r²SCAN run on cadmium cyanamide (R-3m), +3% biaxial strain in the (11-20) plane, other dimensions held finished: mean distance to the nearest neighbour = 1.534 Å, shortest distance from Cd to its first shell of neighbours = 2.425 Å, longest distance from Cd to its first shell of neighbours = 2.467 Å
r²SCAN run on MgCdSe2 (P-4m2), -3.6% biaxial strain in the (001) plane, other dimensions held finished: mean distance to the nearest neighbour = 2.529 Å, shortest distance from Se to its first shell of neighbours = 2.506 Å, longest distance from Se to its first shell of neighbours = 2.597 Å
r²SCAN run on Cu3AuZn4 (P4/mmm), on the lattice of Pt3AuZn4 finished: mean distance to the nearest neighbour = 2.658 Å, mean distance from the Cu site to its 12 nearest neighbours = 2.708 Å
r²SCAN run on Cu1 Fe1 Pd2 (P4/mmm), +1.5% uniaxial strain along [001], other dimensions held finished: mean distance to the nearest neighbour = 2.652 Å, shortest distance from Cu to its first shell of neighbours = 2.651 Å, longest distance from Cu to its first shell of neighbours = 2.765 Å
r²SCAN run on Pd1 Ta1 (P4/nmm), +3% biaxial strain in the (001) plane, other dimensions held finished: mean distance to the nearest neighbour = 2.749 Å, shortest distance from Pd to its first shell of neighbours = 2.749 Å, longest distance from Pd to its first shell of neighbours = 3.386 Å
r²SCAN run on As1 La1 O6 Pt1 (P312), on the lattice of LaPtSbO6 finished: mean distance to the nearest neighbour = 1.971 Å, mean distance from the As site to its 6 nearest neighbours = 1.883 Å
HSE run on Al1 Au1 Cd2 Se4 (I-42m), on the lattice of AgCd2AlSe4 finished: mean distance to the nearest neighbour = 2.506 Å, mean distance from the Au site to its 4 nearest neighbours = 2.662 Å
r2SCAN+rVV10 run on germanium diselenide (P6_3mc), on the lattice of SnSe2 finished: mean distance to the nearest neighbour = 2.638 Å, mean distance from the Ge site to its 6 nearest neighbours = 2.639 Å